Computed values

compound	space group	functional	result
Pd2CuAu	P4/mmm	EAM (force field)	GH 38.92 GPa; Young's modulus (Voigt–Reuss–Hill average) 108.3 GPa; C11 224.4 GPa; C12 119.8 GPa; C13 155.9 GPa; C33 181.8 GPa
rhombohedral SnLa2BaO6	R3, No. 146	MACE-MPA-0 (machine-learned potential)	GH 34.39 GPa; Young's modulus (Voigt–Reuss–Hill average) 92.16 GPa; C11 178.9 GPa; C12 97.66 GPa; C13 61.14 GPa; C33 109.6 GPa
triclinic Hg2CuAs2O8	P-1, No. 2	PBEsol	GH 15.45 GPa; Young's modulus (Voigt–Reuss–Hill average) 40.70 GPa; highest phonon frequency at q = 0 for the cell used in the calculation 788.4 cm⁻¹; highest spin magnetic moment among all atomic sites 0.601 Bohr magnetons; Poisson's ratio (Voigt–Reuss–Hill average) 0.317; aggregate compressional wave velocity VP 2.979 km/s
orthorhombic CuRhZr4	Cmmm, No. 65	MACE-MPA-0 (machine-learned potential)	GH 50.17 GPa; Young's modulus (Voigt–Reuss–Hill average) 134.3 GPa; Poisson's ratio (Voigt–Reuss–Hill average) 0.338; aggregate compressional wave velocity VP 5.199 km/s; shear sound speed (polycrystalline) 2.572 km/s; Debye temperature from elastic constants 319.9 K